PtZrGe(001) surface (Pnma), 11.5 Å thick film by LDA -> electronic DOS in a window of about ±0.2 eV centered on the Fermi energy 0.560 states/eV per atom